| compound | symmetry | case | functional | remark | cell spin magnetic moment [μ_B] | largest single-site spin moment (m_max) [μ_B] |
|---|---|---|---|---|---|---|
| Cd8SSe4Te3 | P3m1 | Au substituting for Cd (site 7 of 8), 12.5% Au | HSEsol | doubtful | 0.252 | 0.072 |